Simulation summary

[DFT-HSE06] GaGeNbO₆ (space group P4̄2₁m): net spin moment = 0.00 Bohr magnetons per atom
[DFT-r2SCAN] Gd₂CF₂ (space group P3̄m1): net spin moment = 0.00 Bohr magnetons per atom
[r²SCAN+rVV10] NbVO₅ (space group P4): net spin moment = 0.00 Bohr magnetons per atom
[DFT-HSE06] RaSrCu₄O₈ (space group Cmmm): net spin moment = 0.00 Bohr magnetons per atom